DFT-r2SCAN predicts that Ir_i migration in V2N (space group P-31m) has a net Bader charge of the Ir atom in the transition state of -1.10 e, an Ir magnetic moment at the saddle point of 0 μB, a defect relaxation volume in the saddle-point configuration of 17.1 Å³, a minimum Ir-V distance at the transition state of 2.13 angstrom and a minimum Ir-N distance at the transition state of 2.43 angstrom.
r²SCAN on r²SCAN+rVV10 geometries gives a surface Ir atom (bonded to 9 Ir, and to O and C of the adsorbate; 1.2 Å below the adsorbate-free surface's top heavy atom) beside intact adsorbed Co(CO)3(NO) on Ir(111), with a quarter layer of O in fcc hollows (2×2) (coverage 0.98 per nm²) (remark: partly dissociated, with a bond stretched by over 18%; at best metastable, as a reacted form is lower) an atoms-in-molecules (AIM) charge on Ir in the ground state of 0.14 e and a Bader charge of Ir with the core hole (hole charge included) of -0.02 e.